First-principles data

With r²SCAN+rVV10//rev-vdW-DF2, we obtain for cyclo[C(CH2CH3)(SiCl3)CHCHCHCH]* → cyclo[C(CH2CH3)(SiCl2)CHCHCHCH]* + Cl* on Ni-terminated δ-Ni2Si(100) (axes b < a < c) (remark: the same calculation in rev-vdW-DF2 missed its lab check) an activation barrier from the adsorbed reactant of 0.76 eV and an energy of the transition state relative to the gas-phase reactant of -1.53 eV. Calculations on CH2N* dissociation to CH2* + N* on the RhAl(110) surface exposing both Al and Rh with optB88-vdW//rev-vdW-DF2 (remark: the same calculation in rev-vdW-DF2 missed its lab check) yield an activation barrier from the adsorbed reactant of 2.13 eV. With r²SCAN+rVV10//rev-vdW-DF2, we obtain for the dissociation of adsorbed NH2NH into adsorbed NHNH and H on F-precovered Ir(111) (13.6 F atoms per nm²) (1.03 nm² surface supercell) (remark: the same calculation in rev-vdW-DF2 missed its lab check on clean surfaces' barriers; the barrier may be too high, as the path starts above the reactants' lowest state) an activation barrier from the adsorbed reactant of 1.37 eV, a reverse activation barrier from the separately adsorbed products of 1.07 eV and an energy of the transition state less that on the clean surface, both relative to the gas of -1.16 eV. Calculations on the dissociation of adsorbed CCHOH into adsorbed CCHO and H on Ru(0001) with optB88-vdW//rev-vdW-DF2 (remark: the same calculation in rev-vdW-DF2 missed its lab check) yield an activation barrier from the adsorbed reactant of 0.74 eV. Calculations on the dissociation of SiI2OCH(CH2N(CH3)2)(CH3)* into SiIOCH(CH2N(CH3)2)(CH3)* and I* on Ni/Si-terminated NiSi(111) with optB88-vdW//rev-vdW-DF2 (remark: the same calculation in rev-vdW-DF2 missed its lab check) yield an activation barrier from the adsorbed reactant of 0.10 eV. With r²SCAN+rVV10//rev-vdW-DF2, we obtain for the reaction Ti(Cp)* → Ti(cyclo[CCHCHCHCH])* + H* on Si-terminated C49-TiSi2(021) (axes a < c < b) (remark: the same calculation in rev-vdW-DF2 missed its lab check) an activation barrier from the adsorbed reactant of 2.10 eV. Calculations on the reaction Co(Cp)* → Co(cyclo[CCHCHCHCH])* + H* on Si-terminated CoSi2(111) precovered with 2.0 Co(Cp) per nm² (1.49 nm² surface supercell) with optB88-vdW//rev-vdW-DF2 (remark: the same calculation in rev-vdW-DF2 missed its lab check on clean surfaces' barriers; only an estimate, as no saddle converged) yield an activation barrier from the adsorbed reactant of 1.86 eV and a reverse activation barrier from the separately adsorbed products of 1.40 eV. Calculations on the formation of cyclo[CH2CHCHCHCHCH]* and H* from 1,3-cyclohexadiene adsorbed on W(110) (chd: 1,3-cyclohexadiene) with rev-vdW-DF2 (remark: this method missed its lab check) yield an activation barrier from the adsorbed reactant of 0.22 eV and an energy of the transition state relative to the gas-phase reactant of -2.50 eV. Calculations on the reaction Mo((CH3)3CN)* → Mo(CH3C(CH2)(CH3)N)* + H* on Si-terminated tetragonal MoSi2(112) with r²SCAN+rVV10//rev-vdW-DF2 (remark: the same calculation in rev-vdW-DF2 missed its lab check; the barrier may be too low, as DFT didn't follow the whole path) yield an activation barrier from the adsorbed reactant of 1.13 eV. With optB88-vdW//rev-vdW-DF2, we obtain for the reaction tmeda* → CH3N(CH3)CH2CHN(CH3)CH3* + H* on Al/Co-terminated CoAl(110) (tmeda: tetramethylethylenediamine) (remark: the same calculation in rev-vdW-DF2 missed its lab check; the barrier may be too low, as DFT didn't follow the whole path) an activation barrier from the adsorbed reactant of 0.73 eV and an energy of the transition state relative to the gas-phase reactant of -0.75 eV. With r²SCAN+rVV10//rev-vdW-DF2, we obtain for the reaction SiHF* → SiF* + H* on Mo(111) (remark: the same calculation in rev-vdW-DF2 missed its lab check) an activation barrier from the adsorbed reactant of 0.13 eV. Calculations on the reaction Al(iPr-amd)* → Al* + iPr-amd* on Al/Ni-terminated NiAl(110) (iPr-amd: N,N'-diisopropylacetamidinate) with r²SCAN+rVV10//rev-vdW-DF2 (remark: the same calculation in rev-vdW-DF2 missed its lab check) yield an activation barrier from the adsorbed reactant of 2.40 eV. Calculations on the reaction Al(N(CH3)2)3Br* → Al(N(CH3)2)2Br* + N(CH3)2* on Al-terminated γ-TiAl(110) with optB88-vdW//rev-vdW-DF2 (remark: the same calculation in rev-vdW-DF2 missed its lab check) yield an activation barrier from the adsorbed reactant of 0.63 eV. Calculations on the reaction Mo(CO)* → Mo* + CO* on Mo/N-terminated β-Mo2N(001) with rev-vdW-DF2 (remark: this method missed its lab check; an earlier saddle may be higher) yield an activation barrier from the adsorbed reactant of 0.41 eV. Calculations on the reaction acac* → CH3C(O)CHC(CH2)O* + H* on Rh(211) (acac: acetylacetonate) with optB88-vdW//rev-vdW-DF2 (remark: the same calculation in rev-vdW-DF2 missed its lab check) yield an activation barrier from the adsorbed reactant of 0.68 eV. Calculations on CH3NH* → CH3* + NH* on the Si-terminated TiSi(210) surface (b < c < a) with RPBE//rev-vdW-DF2 yield an activation barrier from the adsorbed reactant of 1.57 eV. With optB88-vdW//rev-vdW-DF2, we obtain for the reaction SiH2Cl2* → SiHCl2* + H* on Si-terminated NbSi2(10-12) (remark: the same calculation in rev-vdW-DF2 missed its lab check) an activation barrier from the adsorbed reactant of 0.04 eV and an energy of the transition state relative to the gas-phase reactant of -0.75 eV. Calculations on the reaction CuO(acac)* → Cu(acac)* + O* on Cu(111) (acac: acetylacetonate) with RPBE//rev-vdW-DF2 (remark: the saddle has no imaginary mode on a rigid slab) yield an activation barrier from the adsorbed reactant of 0.12 eV. Calculations on the reaction CCC* → C2* + C* on Al-terminated θ-CuAl2(001) with RPBE//rev-vdW-DF2 (remark: the surface itself rearranges; a much lower path may exist) yield an activation barrier from the adsorbed reactant of 1.42 eV. With optB88-vdW//rev-vdW-DF2, we obtain for the SiHCl3* → SiHCl2* + Cl* step on ruthenium/silicon-terminated CsCl-type RuSi(110) (remark: the same calculation in rev-vdW-DF2 missed its lab check; it probably has a faster way to split; DFT didn't follow the whole path) an activation barrier from the adsorbed reactant of 0.66 eV and an energy of the transition state relative to the gas-phase reactant of 0.23 eV. Calculations on the dissociation of adsorbed CNH2 into adsorbed CNH and H on Ni(111) with RPBE//rev-vdW-DF2 yield an activation barrier from the adsorbed reactant of 1.50 eV. With r²SCAN+rVV10//rev-vdW-DF2, we obtain for the reaction Hf(HBr)(NH)* → Hf(NH)* + HBr* on Hf/N-terminated HfN(100) (remark: the same calculation in rev-vdW-DF2 missed its lab check; the program warned about an electronic state; a pose with a barely broken bond is lower; a lower path, on which other bonds change too, may exist; a reactant or product has no intact minimum) an activation barrier from the adsorbed reactant of 0.60 eV. Calculations on the elementary step Ti(HBr)(NH2)Br* → Ti(NH2)Br* + HBr* on TiN(100) with mixed N/Ti termination with r²SCAN+rVV10//rev-vdW-DF2 (remark: the same calculation in rev-vdW-DF2 missed its lab check; freeing the products takes more than this barrier; a reactant or product has no intact minimum) yield an activation barrier from the adsorbed reactant of 0.11 eV. With RPBE//rev-vdW-DF2, we obtain for SiCl2N(C(CH3)(NCH(CH3)2))(CH(CH3)2)* decomposition to SiCl2* and iPr-amd* on CoSi(100) with Co/Si termination (iPr-amd: N,N'-diisopropylacetamidinate) an activation barrier from the adsorbed reactant of 0.12 eV.